Computed values

r2SCAN on HSE06 geometries run on w-AlN, pair made of an O atom occupying a N lattice site and an O atom occupying a N lattice site, Q = +1, S = 1/2, point group ~Cs (remark: this charge is never the stable one) finished: net spin on all the Al atoms = 0.57 electrons, net spin on all the N atoms = 0.24 electrons, net spin on all the O atoms = 0.19 electrons
r2SCAN on HSE06 geometries run on α-Al2O3 (space group R-3c), Hf on Al's site next to a vacancy of Al, charge +1, spin 3/2, about C1 symmetry (remark: the ground state is unsure) finished: net spin on all the Al atoms = -0.04 electrons, net spin on all the Hf atoms = 0.00 electrons, net spin on all the O atoms = 3.04 electrons